{"compound": "slab model of the monoclinic HfO2 (111) surface (P21/c, free-standing, 6 cation layers)", "system": "bare film, 1 Hf replaced by Al with 1 H at interstitial sites per 49 Å², dopants in the first cation layer", "method": "LDA on r2SCAN+rVV10 geometries", "remark": "not checked against measurements", "energy of solution of aluminum from corundum and H2O, forming monoclinic HfO2 [eV per Al]": -0.023, "vacuum-level offset of the doped film minus that of the undoped film (dopant-side face relative to the opposite face) [eV]": -0.56}
{"compound": "unsupported 6-cation-layer ZrO2 (001) slab cleaved from the antipolar Pbca phase", "system": "both faces clean, 1 O vacancy and 2 substitutional Al (Zr site, mid-film) per 53 Å² cell, (hkl) in the 10.1 × 5.3 × 5.1 Å setting", "method": "one-shot HSE06 on r2SCAN+rVV10 orbitals and geometries", "remark": "not checked against measurements; the doped film is only metastable; includes a rearrangement of a face", "solution energy E_sol with respect to α-alumina and monoclinic ZrO2 [eV per Al]": 1.180}